DFT results

CrIrO₄ in Cmmm, orthorhombic by r²SCAN -> elongation of the equilibrium shape 1.11, flatness of the equilibrium shape 1.38, share of the equilibrium shape on its main form of face 44 %, mean surface energy of the equilibrium shape 1.639 J/m², formation energy of a 5 nm particle -1.439 eV per atom, sphericity of the equilibrium shape 0.90
HgBiSb in C2/m, monoclinic by r2SCAN+rVV10 -> elongation of the equilibrium shape 1.01, flatness of the equilibrium shape 1.03, share of the equilibrium shape on its main form of face 30 %, mean surface energy of the equilibrium shape 0.376 J/m², formation energy of a 5 nm particle 0.147 eV per atom, sphericity of the equilibrium shape 0.89
chalcopyrite CdSiAs2 in I-42d by r2SCAN+rVV10 -> elongation of the equilibrium shape 1, flatness of the equilibrium shape 1, share of the equilibrium shape on its main form of face 54 %, mean surface energy of the equilibrium shape 0.79 J/m², formation energy of a 5 nm particle -0.037 eV per atom, sphericity of the equilibrium shape 0.92
Zr₄FeN₂ in Cmcm, orthorhombic by r²SCAN -> elongation of the equilibrium shape 1.05, flatness of the equilibrium shape 1.05, share of the equilibrium shape on its main form of face 36.7 %, mean surface energy of the equilibrium shape 1.96 J/m², formation energy of a 5 nm particle -0.924 eV per atom, sphericity of the equilibrium shape 0.93
CaGaN in P4/nmm by r²SCAN -> elongation of the equilibrium shape 1.45, flatness of the equilibrium shape 1, share of the equilibrium shape on its main form of face 74 %, mean surface energy of the equilibrium shape 0.70 J/m², formation energy of a 5 nm particle -0.757 eV per atom, sphericity of the equilibrium shape 0.80
TiTaC2 in R-3m by r²SCAN -> elongation of the equilibrium shape 1, flatness of the equilibrium shape 1.003, share of the equilibrium shape on its main form of face 100 %, mean surface energy of the equilibrium shape 1.70 J/m², formation energy of a 5 nm particle -0.728 eV per atom, sphericity of the equilibrium shape 0.81
Sc₄AsS₃ in I4/mmm, tetragonal by r2SCAN+rVV10 -> elongation of the equilibrium shape 1, flatness of the equilibrium shape 1.01, mean surface energy of the equilibrium shape 0.817 J/m², formation energy of a 5 nm particle -1.890 eV per atom, sphericity of the equilibrium shape 0.81
Bi₄TeS₅ in C2/m, monoclinic by r2SCAN+rVV10 -> elongation of the equilibrium shape 1.08, flatness of the equilibrium shape 1.43, share of the equilibrium shape on its main form of face 25 %, mean surface energy of the equilibrium shape 0.30 J/m², formation energy of a 5 nm particle -0.216 eV per atom, sphericity of the equilibrium shape 0.90
Ti8ON3 in C2/m by r2SCAN+rVV10 -> elongation of the equilibrium shape 1.12, flatness of the equilibrium shape 1.02, mean surface energy of the equilibrium shape 2.31 J/m², formation energy of a 5 nm particle -1.390 eV per atom, sphericity of the equilibrium shape 0.89
Zr₂S₃ in Fddd, orthorhombic by r²SCAN -> elongation of the equilibrium shape 1.08, flatness of the equilibrium shape 1, share of the equilibrium shape on its main form of face 51 %, mean surface energy of the equilibrium shape 0.609 J/m², formation energy of a 5 nm particle -1.756 eV per atom, sphericity of the equilibrium shape 0.87
MnGe₂ in I4/mcm, tetragonal by r²SCAN -> elongation of the equilibrium shape 1, flatness of the equilibrium shape 1.03, mean surface energy of the equilibrium shape 0.89 J/m², formation energy of a 5 nm particle 0.180 eV per atom
Dy5SnSe4 in I4/m by r2SCAN+rVV10 -> elongation of the equilibrium shape 1, flatness of the equilibrium shape 1.029, mean surface energy of the equilibrium shape 0.75 J/m², formation energy of a 5 nm particle -1.680 eV per atom, sphericity of the equilibrium shape 0.81